DFT results

amorphous phase of In-Ga-Zn-O with 1:3:6 cation stoichiometry, O atom (bonded to 2 Ga and 1 Zn; 2.49 Å from the defect) at an O vacancy (charge +2; the missing O was bonded to 2 Ga and 1 Zn; nearest metals Ga at 1.6 Å, Ga at 2.0 Å, Zn at 2.4 Å, Ga at 3.3 Å and Zn at 3.3 Å) / r2SCAN (remark: such values missed their lab check; a learned potential made the glass; includes a lasting rearrangement of the glass) / C_Q(¹⁷O) 4.81 MHz / electric-field-gradient (EFG) asymmetry η 0.34
Ti (P63/mmc), unsupported (10-10) film with a thickness of 1.78 nm, made, 14-atomic-layer slab, Ti-terminated on both sides with an unrelaxed first interlayer spacing of 0.85 Å / PBEsol on rescaled r²SCAN geometries (remark: not checked against measurements) / excess energy with respect to bulk at 0 K 0.263 eV per atom / effective surface energy γ_eff at 0 K (excess energy per nominal area) 2.22 J/m²
near-interface C_O plus H in an a-Al2O3/a-In3GaZn2O8 stack, 5.3 Å into the a-In3GaZn2O8 from interface 1 / r2SCAN (remark: one site in one model; one charge is only metastable; the glass itself may hold the carrier; the passivant doesn't stay bonded at the defect; includes a wider rearrangement of the stack; an unsure charge correction; its depth differs with its charge; the same calculation in HSE06 missed its lab check) / thermodynamic transition level ε(+7/+5) relative to the valence band maximum of amorphous In3GaZn2O8 1.34 eV
α-cristobalite SiO2(101) surface with 4.9 single silanol groups per nm², band of the O-H stretch of weakly hydrogen-bonded OH bonded to Si (the lower in wavenumber of 2 such; one mode per cell) at the reacting site before the step O-H* + Ir(EtCp)(cod) → O-Ir(cod)* + EtCpH (cod = 1,5-cyclooctadiene), slab model with a cell area of 1.6 nm² / PBEsol (remark: not checked against measurements; rough, from few k-points) / infrared band strength per cell, summed over the two in-plane axes 540 km/mol
A-type La2O3, cobalt-on-lanthanum substitution, total magnetic moment 2 μB for q = -2 and 1 μB for q = -3 / DD-r²SCAN (remark: it has rearranged away from the named sites; a lower electronic state was found; a real capture probably passes through an excited state; such barriers missed their lab check, and real ones can be far lower) / classical electron trapping barrier from configuration-coordinate potential energy curves, defect charge -2 before capture 0.09 eV / E_b (Marcus), electron capture, q = -2 0.09 eV
Pca21-phase HfO2 with calcium on 3.12% of its cation sites, 1.56% of its O sites vacant to compensate and a further 1.56% vacant without compensation, no applied stress, random alloy modelled by one Hf31CaO62 SQS, single-domain, axis convention: 1 the longest axis, 3 parallel to P on the fluorite-referenced branch / LDA (remark: not checked against measurements) / elastic modulus C44 89 GPa / elastic modulus C55 92 GPa / elastic modulus C66 127 GPa
4H-SiC, complex formed by a gallium-on-silicon substitution and hydrogen in an interstitial position, lowest-energy configuration for each charge state / r2SCAN (remark: not checked against measurements) / minimum principal component of the elastic dipole tensor for q = 0 (positive = expansive) 6.8 eV / P_2 (q = 0), elastic dipole tensor eigenvalue with P_1 ≤ P_2 ≤ P_3 (positive for expansion) 11.2 eV / largest eigenvalue of the defect force-dipole tensor at charge 0 (positive when the defect expands the lattice) 14.5 eV
anatase TiO2 (I41/amd), vanadium (V, which isn't a vacancy) on Ti's site, charge +2, spin 1/2, about C1 symmetry, nucleus: Ti with 6 O at 1.84 to 2.07 Å, 2.07 Å from the atom with the most spin / r²SCAN on HSE06 geometries (remark: a lower, rearranged state exists) / integrated spin magnetization in the atom's Voronoi volume -0.025 electrons
amorphous phase of In-Ga-Zn-O with 1:1:4 cation stoichiometry, In atom (neighbours O at 2.08, 2.13 and 2.14 Å; nearest metal Zn at 2.78 Å; 2.48 Å from the defect) with the most spin in its sphere at an O vacancy holding one H (charge 0; as H on metal; the missing O was bonded to 1 In and 2 Zn; nearest metals Zn at 1.6 Å, In at 2.1 Å, In at 2.5 Å, Ga at 3.0 Å and Zn at 3.0 Å) / r2SCAN (remark: a learned potential made the glass; this form is never the stable one in HSE06) / s-projected atomic spin population (PAW sphere) 0.219 electrons / p-orbital spin population in the atom's PAW sphere 0.109 electrons / d-orbital spin population in the atom's PAW sphere -0.008 electrons
amorphous phase of In-Ga-Zn-O with 3:1:1 cation stoichiometry, In atom (neighbours O at 2.11, 2.12, 2.15 and 2.16 Å; nearest metal Zn at 3.27 Å; 2.12 Å from the defect) with the most spin in its sphere at an O vacancy holding one H (charge 0; as H on metal; the missing O was bonded to 3 In; nearest metals In at 2.0 Å, In at 2.1 Å, In at 2.1 Å, Ga at 3.5 Å and In at 3.8 Å) / HSE06 on r²SCAN geometries (remark: not checked against measurements; a learned potential made the glass; it may ionize in a larger cell; this method's Ga and In couplings were 30 to 70% too small in two measured radicals; the isotropic part lacks core polarization; this form is never the stable one in HSE06) / ¹¹⁵In hyperfine tensor average (A_xx + A_yy + A_zz)/3 5025 MHz / ¹¹⁵In hyperfine coupling tensor principal component (smallest in magnitude) 4947 MHz / intermediate-magnitude principal value of the ¹¹⁵In hyperfine tensor 4956 MHz / ¹¹⁵In hyperfine coupling tensor principal component (largest in magnitude) 5172 MHz
reaction between adsorbed Ru(CH3CH(CH2)CH3)Cl(CO)3 and adsorbed atomic hydrogen giving adsorbed RuCl(CO)3 and CH3CH(CH3)CH3 on the (110) surface of RuAl terminated by aluminum and ruthenium / harmonic transition-state theory on r²SCAN+rVV10//rev-vdW-DF2 (remark: the same calculation in rev-vdW-DF2 missed its lab check on barriers; a much lower path may exist; the slab's lower magnetic state isn't used) / log₁₀(k_−1/s⁻¹), reverse step, per site with θ = 1 for each reacting adsorbate, T = 300 °C -3.8
Ta3N5 in non-crystalline form, reaction Ta-N + H2 → Ta-H + H-N of one molecule with one Ta-N bond, bare site, one typical 2.18 Å bond, target Ta with 6 N neighbors, leaving N with 3 Ta neighbors, angles to the bond 92° and 95° / r²SCAN+rVV10 (remark: a learned potential made the glass) / atoms-in-molecules (AIM) charge on the Ta undergoing attack 2.54 e / q_Bader(leaving N) -1.46 e
bare Cu(110), ordered monolayer of the phosphonic acid C18H39O3P (R-PO(OH)2 → RPO3H* + ½ H2, R = octadecyl), 3.72 molecules per nm², 1 per cell / rev-vdW-DF2 (remark: this kind of calculation missed its lab check; such tilts were far too large) / off-normal tilt of the molecular chains 49 deg
pristine AlN(10-10), ordered monolayer of the carboxylic acid C19H38O2 (R-COOH → RCOO* + H*, R = octadecyl, H* on a surface anion), grafting density 3.24 molecules/nm², 1 per simulation cell / BEEF-vdW on rev-vdW-DF2 geometries (remark: this kind of calculation missed its lab check; such changes were mostly too negative) / change in work function after coating, taken as the vacuum-level step with band bending neglected -1.40 eV
reaction Ti(CH3)Cl3* → Ti(CH3)Cl2* + Cl* on Al-terminated γ-TiAl(110) precovered with 17.5 Al per nm², periodic surface cell of 1.37 square nanometres / RPBE//rev-vdW-DF2 (remark: DFT didn't follow the whole path) / transition-state level on the energy profile, with the gas-phase reactant as zero 0.38 eV
c-Si, complex formed by substitutional bismuth and nitrogen in an interstitial position, charge +1, spin 1/2, about Cs symmetry, nucleus: Si with 3 Si at 2.34 Å and 1 Bi at 2.71 Å, 6.0 Å from the atom with the most spin / DD-PBE0 on HSE06 geometries (remark: sensitive to the k-mesh) / integrated spin magnetization in the atom's Voronoi volume 0.163 electrons